* cadmium(II) chloride (R-3m, #166), two-dimensional crystal, 1 layer: revPBE+D3(BJ) cleavage energy 0.28 J/m2
* In2SeTe (P63mc, #186), two-dimensional crystal, 2 layers: r2SCAN+D3(BJ) cleavage energy 0.25 J/m2
* zirconium ditelluride (P-3m1, #164), two-dimensional crystal, 3 layers: PBE+D3(BJ) cleavage energy 0.61 J/m2
* GaSe (C2/m), sheet, 3 layers: r2SCAN+D3(BJ) cleavage energy 0.28 J/m2
* 2H-tin(IV) sulfide, two-dimensional crystal, 5 layers: PBE+D3(BJ) cleavage energy 0.34 J/m2
* 2H-molybdenum ditelluride (P63/mmc, #194), two-dimensional crystal, 3 layers: LDA cleavage energy 0.25 J/m2
* TiSnSe4 (P2/m), sheet, 2 layers: PBE+D3(BJ) cleavage energy 0.44 J/m2
* SSe7W4 (R3m, #160), two-dimensional crystal, 1 layer: PET-OMAD-S+D3(BJ) (machine-learned potential) cleavage energy 0.90 J/m2